Calculated properties

## Na2NiTiO4 [P2/c]
r2SCAN+U, with HSE06's ε∞ results
ε(0): 18

## Li2MgHfNb2W3O18 [P3]
r²SCAN results
ε(0): 33

## K2Mg3Te4 [C222]
r2SCAN+rVV10 results
ε(0): 10

## InAlTe3 [Cc]
r2SCANh results
ε(0): 11

## chromium niobate [Pbcn]
PBEsol+U results
ε(0): 54
experiment: CrNbO4 (P42/mnm): static permittivity 22 (ceramic, at 4 GHz)

## Na8Li(CN2)3(N3)3 [Pm-3m]
r²SCAN results
ε(0): 9

## Mg4FeO5 [I4/m]
PBEsol+U results
ε(0): 12

## BiTaO4 [P-1]
HSE results
ε(0): 50
experiment: BiTaO4 (phase not stated): static permittivity 43.5 (ceramic, at microwave frequency)

## La2Th3O9 [I-4m2]
HSE results
ε(0): 20

## CuBe3GaO5 [P3m1]
r²SCAN results
ε(0): 9

## ε-vanadyl phosphate [Cc]
r²SCAN results
ε(0): 12

## Cu2SiSe3 [Cc]
r2SCANh results
ε(0): 10

## Mg2Ga2(CN2)5 [P1]
r2SCANh results
ε(0): 9

## beta-MnTe2O5
r2SCAN+U, with HSE06's ε∞ results
ε(0): 15

## Sr2Br3F13 [P-1]
PBE0 results
ε(0): 6

## KBa5Hf5NbO18 [Pmmm]
r²SCAN results
ε(0): 49